Computed values

reaction Rh(cyclo[CH2CHCHCHCHCH])(EtCp)* → Rh(EtCp)* + cyclo[CH2CHCHCHCHCH]* on Rh(111) by rev-vdW-DF2 (remark: an earlier saddle may be higher) -> dTS(Rh-C), breaking bond 3.05 Å, magnitude of the TS imaginary frequency with the slab atoms held fixed 58 cm⁻¹, q_Bader(ads) at the TS -0.17 e, ZPE correction to Ea,fwd 0.01 eV